Fe<sub>3</sub>RuPd<sub>12</sub> (P4/mmm) by r2SCAN => modulus of elasticity in shear 73 GPa, elastic modulus (E) 194 GPa
Sr<sub>4</sub>Bi<sub>2</sub>Te (I-42d) by r2SCANh => calculated E<sub>g</sub>^dir 1.85 eV, calculated band gap with SOC 1.37 eV, ρ 5.76 g/cm³, formation energy with respect to competing phases -16 meV per atom
Mn<sub>4</sub>AlSb<sub>4</sub> (I4/m) by r2SCAN => maximum atomic magnetic moment μ<sub>max</sub> 3.88 μ_B, volume magnetization μ<sub>0M</sub> 0.90 T, unsigned degree of spin polarisation at E<sub>F</sub> 37 %, min(E<sub>non</sub>-FM) − E<sub>FM</sub> 19 meV per magnetic atom
V<sub>6</sub>CN (P2<sub>1</sub>/c) by r2SCAN => ρ 5.90 g/cm³, E<sub>coh</sub> 5.55 eV per atom, total DOS at the Fermi energy 0.665 per eV per atom
ordered Hf<sub>0.5</sub>Zr<sub>0.5</sub>O<sub>2</sub>(10-1) surface (P2<sub>1</sub>/c) by r2SCAN+rVV10 => surface formation energy 1.63 J m⁻²
Ca3Au2C16 (P6/mmm) by r2SCAN => E<sub>f</sub> -0.15 eV per atom
CsLaIr<sub>4</sub>Ge<sub>2</sub>Si<sub>2</sub> (P4mm) by r2SCAN => net magnetic moment μ 0.00 Bohr magnetons per atom
AgAlI<sub>4</sub> (P-42c), substitutional Te on the I site by the study of a defect (r2SCAN+rVV10, against HSE06's band edges) => formation energy of the defect with the Fermi level at mid-gap, under growth conditions that favour it 0.94 eV
Ca2PbO4 (Pbam), element: O, temperature: 1200, vacancies: 2 by PET-MAD corrected by r2SCAN, by classical dynamics => log₁₀ D<sub>tr</sub> of O (or upper bound) at 1200 K for a vacancy fraction of 2% on its sublattice (classical MD, DFT-corrected potential) -8.08 cm²/s, log₁₀ σ_O (ionic, 1200 K, 2% of O sites vacant, value or upper limit) -2.54 log₁₀ of S/cm, activation energy for O diffusion with 2% O vacancies from MD with a DFT-corrected potential 1.20 eV
RbYPt<sub>4</sub> (R-3m) by PBEsol => net magnetic moment μ 0.00 Bohr magnetons per atom
LiP3H2 (Cc) by HSEsol => E<sub>f</sub> -0.22 eV per atom
RbY<sub>2</sub>Au<sub>4</sub> (I4/mmm) by r2SCAN => calculated electronic band gap 0.00 eV